Calculated properties

[DD-r2SCAN] gallium nitride (GaN), calcium–cadmium complex (CaGa–CdGa), net spin 0 μB at charge 0 and 1 μB at charge -1 (remark: the spin is unsure; may be a broken-symmetry spin state): (0/-) acceptor level above the valence band = 0.68 eV, (0/-) acceptor level below the conduction band = 3.01 eV
[HSE] baddeleyite (zirconia), lanthanum–vacancy complex (LaZr–VO), in its lowest form at each charge (remark: not checked against measurements): (0/-) acceptor level above the valence band = 4.56 eV, rate of change with pressure of E_T − E_V for the (0/-1) level = 8 meV/GPa, linear pressure coefficient of E_CBM − ε(0/-1) = -12 meV/GPa
[HSE] cubic Y2O3 (Ia-3), Ge on Y's site next to N on O's site, in its lowest form at each charge (remark: its two charges lie on unlike sites or axes; not checked against measurements): (0/2-) transition level above the valence band = 4.16 eV, rate of change with pressure of E_T − E_V for the (0/-2) level = 64 meV/GPa, linear pressure coefficient of E_CBM − ε(0/-2) = -35 meV/GPa
[r²SCAN] 4H-silicon carbide, gallium–vacancy complex (GaSi–VC), in its lowest form at each charge (remark: not checked against measurements): (+/0) donor level above the valence band = 1.66 eV, rate of change with pressure of E_T − E_V for the (+1/0) level = -1 meV/GPa, linear pressure coefficient of E_CBM − ε(+1/0) = 3 meV/GPa
[DD-r2SCAN] hafnon (hafnium silicate), zinc atom occupying a hafnium lattice site (ZnHf), net spin 0 μB at charge 0 and 1 μB at charge -1, in a metastable form at charge -1 (remark: one charge is never the lowest (negative U)): (0/-) acceptor level above the valence band = 1.90 eV, (0/-) acceptor level below the conduction band = 6.68 eV
[HSE] zinc-blende InP (F-43m), P on In's site next to P on In's site, in its lowest form at each charge: (2+/0) transition level above the valence band = 1.13 eV, rate of change with pressure of E_T − E_V for the (+2/0) level = 8 meV/GPa, linear pressure coefficient of E_CBM − ε(+2/0) = 80 meV/GPa
[DD-r2SCAN] hexagonal lanthanum oxide, nitrogen atom occupying an oxygen lattice site (NO), net spin 0 μB at charge +1 and 1 μB at charge 0, in a metastable form at charge 0 (remark: one charge is never the lowest (negative U)): (+/0) donor level above the valence band = 4.77 eV, (+/0) donor level below the conduction band = 1.26 eV
[HSE] ordered In₀.₅Al₀.₅P (P4̄m2, #115), chromium atom occupying an indium lattice site (CrIn) (remark: less sure for a partly filled d or f shell; a charge may not be stable; this method missed its lab check): (-/2-) double acceptor level above the valence band = 2.16 eV, (-/2-) double acceptor level below the conduction band = 0.11 eV
[HSE] diamond cubic Si (Fd-3m), Zn on Si's site next to interstitial F, in its lowest form at each charge: (0/-) acceptor level above the valence band = 0.45 eV, rate of change with pressure of E_T − E_V for the (0/-1) level = 0 meV/GPa, linear pressure coefficient of E_CBM − ε(0/-1) = -18 meV/GPa
[r²SCAN] magnesium oxide (MgO), iron atom occupying a magnesium lattice site (FeMg), net spin 5 μB at charge +1 and 4 μB at charge 0 (remark: this method missed its lab check): (+/0) donor level above the valence band = 2.52 eV, (+/0) donor level below the conduction band = 3.18 eV
[r2SCAN with HSE06 band edges] rutile germanium dioxide, argon interstitial (Arᵢ) (remark: the carriers may be the host's own; a lower state may be missing; the guest may have taken a host atom's site; the host's gap may be too narrow; the carriers probably lie mostly on the host's atoms): (2+/0) transition level above the valence band = 1.98 eV, (2+/0) transition level below the conduction band = 1.77 eV
[r2SCAN with HSE06 band edges] Al₇BN₈ (Cm, #8), nickel atom occupying a boron lattice site (NiB), an ordered alloy (remark: less sure for a partly filled d or f shell; the host's gap may be too narrow; this method missed its lab check): (+/0) donor level above the valence band = 0.56 eV, (+/0) donor level below the conduction band = 4.53 eV, (0/-) acceptor level above the valence band = 2.11 eV, (0/-) acceptor level below the conduction band = 2.97 eV, (-/2-) double acceptor level above the valence band = 4.21 eV, (-/2-) double acceptor level below the conduction band = 0.87 eV
[DD-RSH-CAM] ordered Mg₀.₁₂₅Zn₀.₈₇₅Se (F4̄3m, #216), antimony atom occupying a zinc lattice site (SbZn), an ordered alloy, on the 4b site with 4 Se neighbours at a mean 2.47 Å: (3+/2+) triple donor level above the valence band = 0.34 eV, (3+/2+) triple donor level below the conduction band = 2.86 eV, (2+/+) double donor level above the valence band = 0.74 eV, (2+/+) double donor level below the conduction band = 2.46 eV, (+/0) donor level above the valence band = 2.30 eV, (+/0) donor level below the conduction band = 0.90 eV
[r2SCAN with HSE06 band edges] luzonite Ga₀.₇₅Al₀.₂₅As, barium atom occupying a gallium lattice site (BaGa), an ordered alloy (remark: this method missed its lab check): (+/0) donor level above the valence band = 0.24 eV, (+/0) donor level below the conduction band = 1.44 eV, (0/-) acceptor level above the valence band = 0.74 eV, (0/-) acceptor level below the conduction band = 0.93 eV
[G0W0 from r2SCAN + r2SCAN relaxation energies] Dy2O3 (Ia-3), Re on Dy's site, on the 8a site with 6 O neighbours at a mean 2.28 Å (remark: spin-orbit coupling matters here, and is left out; less sure for a partly filled d or f shell; an unsure finite-size correction; the host's gap may be too narrow; not converged with the cell's size; not checked against measurements): (4+/3+) transition level above the valence band = 1.21 eV
[r²SCAN] low quartz (silica), carbon–zirconium complex (CSi–ZrSi), in its lowest form at each charge (remark: not checked against measurements): (+/0) donor level above the valence band = 0.45 eV, rate of change with pressure of E_T − E_V for the (+1/0) level = -112 meV/GPa, linear pressure coefficient of E_CBM − ε(+1/0) = 205 meV/GPa